Calculated properties

| Formula | Symmetry | Functional | Result |
|---|---|---|---|
| NiHg2Cs3F9 | P-3m1 | r²SCAN+U | n(F 2p) per atom summed over filled states 5.8; occupied F 2p band center relative to the valence band maximum -2.63 eV |
| Rh2Te | P-62m | r2SCAN | N(E_F) 0.38 per eV per atom |